DFT results

## orthorhombic CuCdFeSnO$_5$ (#31)
r2SCAN+U results
ρ: 6.23 g/cm³
E$_{compound}$ − E$_{competing}$ phases: 28 meV atom⁻¹

## NbCr4C2N (R-3m), double counting: fixed, bands: pbesol, kelvin: 600
PBEsol+DMFT at 600 K with no U on the anions and a fixed double counting, paramagnetic results
gap in the paramagnetic DMFT spectral function: 0.0 eV
largest PM-state long-lived site magnetic moment along one axis calculated with DMFT: 2.21 μ_B
largest equal-time local moment ⟨m_z²⟩^(1/2) from dynamical mean-field theory (DMFT): 2.87 μ_B

## Hf2Zr2Mn6InGa (P-3m1)
r2SCAN results
compression modulus: 90 GPa

## orthorhombic Ag$_5$BiSeS$_3$ (#36)
r2SCAN+rVV10 results
ρ: 7.21 g/cm³
E$_{compound}$ − E$_{competing}$ phases: 20 meV atom⁻¹
cohesive energy E$_c$: 3.21 eV per atom

## GeSb2O7 (P21/c)
r2SCAN+rVV10 results
ρ: 6.62 g/cm³
E$_{compound}$ − E$_{competing}$ phases: 21 meV atom⁻¹
cohesive energy E$_c$: 4.55 eV per atom

## cubic Cs$_2$CdGe$_4$(111) surface (#216)
r2SCAN results
remark: may be polar
surface formation energy: 0.32 J/m²

## ScZrF7 (I4/mmm)
r2SCAN+rVV10 results
atomic volume: 13.4 Å³ per atom

## orthorhombic CsAgI$_2$(010) surface (#36)
r2SCAN results
surface formation energy: 0.11 J/m²